AlRuMnV in P4mm, No. 99 by r2SCAN -> Vzz at the V nucleus 0.35 ×10²¹ V/m², electric field gradient asymmetry η at the vanadium nucleus 0.00, absolute value of the nuclear quadrupole coupling constant of vanadium 0.435 MHz, highest ν_NQR(V) 0.093 MHz, Vzz at the Mn nucleus -0.53 ×10²¹ V/m², electric field gradient asymmetry η at the manganese nucleus 0.00
In2ZnSc in Ama2, No. 40 by r2SCAN -> Vzz at the Sc nucleus 1.54 ×10²¹ V/m², electric field gradient asymmetry η at the scandium nucleus 0.42, absolute value of the nuclear quadrupole coupling constant of scandium 8.20 MHz, highest ν_NQR(Sc) 1.72 MHz, Vzz at the Zn nucleus 1.73 ×10²¹ V/m², electric field gradient asymmetry η at the zinc nucleus 0.89
Fe2BaSi2 in I4/mmm, No. 139 by r2SCAN -> Vzz at the Ba nucleus -12.2 ×10²¹ V/m², electric field gradient asymmetry η at the barium nucleus 0.00, absolute value of the nuclear quadrupole coupling constant of barium 69.4 MHz, highest ν_NQR(Ba) 34.7 MHz, Vzz at the Fe nucleus 5.90 ×10²¹ V/m², electric field gradient asymmetry η at the iron nucleus 0.10
Ga3AuPt2Mg3 in P-62m, No. 189 by r2SCAN -> Vzz at the Mg nucleus -0.86 ×10²¹ V/m², electric field gradient asymmetry η at the magnesium nucleus 0.51, absolute value of the nuclear quadrupole coupling constant of magnesium 4.15 MHz, highest ν_NQR(Mg) 1.19 MHz, Vzz at the Ga nucleus 6.98 ×10²¹ V/m², electric field gradient asymmetry η at the gallium nucleus 0.28
Cs2CeAcS4 in P2/m by r2SCAN+rVV10 -> Vzz at the Ac nucleus 17.7 ×10²¹ V/m², electric field gradient asymmetry η at the actinium nucleus 0.29
ThMn12-type Co12Y by r2SCAN -> Vzz at the Y nucleus -0.69 ×10²¹ V/m², electric field gradient asymmetry η at the yttrium nucleus 0.00
PdNaPSe4 in I4/mcm, No. 140 by r2SCAN+rVV10 -> Vzz at the Na nucleus 0.163 ×10²¹ V/m², electric field gradient asymmetry η at the sodium nucleus 0.00, absolute value of the nuclear quadrupole coupling constant of sodium 0.411 MHz, highest ν_NQR(Na) 0.205 MHz, Vzz at the P nucleus -1.13 ×10²¹ V/m², electric field gradient asymmetry η at the phosphorus nucleus 0.00
Ir4PrB4 in P4_2/n, No. 86 by r2SCAN -> Vzz at the B nucleus 1.32 ×10²¹ V/m², electric field gradient asymmetry η at the boron nucleus 0.71, absolute value of the nuclear quadrupole coupling constant of boron 1.30 MHz, highest ν_NQR(B) 0.701 MHz
CH5NaO6P2 in P21/c by r2SCAN+rVV10 -> Vzz at the C nucleus 0.34 ×10²¹ V/m², electric field gradient asymmetry η at the carbon nucleus 0.22
TiMoP3O12 in R3c, No. 161 by r2SCAN+U -> Vzz at the Ti nucleus 0.73 ×10²¹ V/m², electric field gradient asymmetry η at the titanium nucleus 0.00, absolute value of the nuclear quadrupole coupling constant of titanium 4.35 MHz, highest ν_NQR(Ti) 0.933 MHz, Vzz at the Mo nucleus -16.2 ×10²¹ V/m², electric field gradient asymmetry η at the molybdenum nucleus 0.00
ZnRuHf2 in P4/mmm, No. 123 by r2SCAN -> Vzz at the Hf nucleus -20.0 ×10²¹ V/m², electric field gradient asymmetry η at the hafnium nucleus 0.79, absolute value of the nuclear quadrupole coupling constant of hafnium 1626 MHz, highest ν_NQR(Hf) 325 MHz, Vzz at the Ru nucleus 1.70 ×10²¹ V/m², electric field gradient asymmetry η at the ruthenium nucleus 0.00
C14H10N2O in P2_1, No. 4 by r2SCAN+rVV10 -> Vzz at the O nucleus 13.4 ×10²¹ V/m², electric field gradient asymmetry η at the oxygen nucleus 0.43, absolute value of the nuclear quadrupole coupling constant of oxygen 8.31 MHz, highest ν_NQR(O) 2.41 MHz
Al2Ga2Ca2Sr in R-3m, No. 166 by r2SCAN -> Vzz at the Al nucleus 1.09 ×10²¹ V/m², electric field gradient asymmetry η at the aluminum nucleus 0.00, absolute value of the nuclear quadrupole coupling constant of aluminum 3.86 MHz, highest ν_NQR(Al) 1.16 MHz
K4CaCl6 in R-3c by r2SCAN+rVV10 -> Vzz at the Ca nucleus -0.058 ×10²¹ V/m², electric field gradient asymmetry η at the calcium nucleus 0.00, absolute value of the nuclear quadrupole coupling constant of calcium 0.057 MHz, highest ν_NQR(Ca) 0.012 MHz, Vzz at the Cl nucleus 1.33 ×10²¹ V/m², electric field gradient asymmetry η at the chlorine nucleus 0.89
Sn3Rh2Hf3 in P-62m, No. 189 by r2SCAN -> Vzz at the Hf nucleus 21.8 ×10²¹ V/m², electric field gradient asymmetry η at the hafnium nucleus 0.21, absolute value of the nuclear quadrupole coupling constant of hafnium 1773 MHz, highest ν_NQR(Hf) 378 MHz, Vzz at the Rh nucleus 3.05 ×10²¹ V/m², electric field gradient asymmetry η at the rhodium nucleus 0.00
CaMg2Pt2 in P4/mbm by r2SCAN -> Vzz at the Ca nucleus 5.33 ×10²¹ V/m², electric field gradient asymmetry η at the calcium nucleus 0.00, absolute value of the nuclear quadrupole coupling constant of calcium 5.26 MHz, highest ν_NQR(Ca) 1.13 MHz, Vzz at the Mg nucleus -0.72 ×10²¹ V/m², electric field gradient asymmetry η at the magnesium nucleus 0.94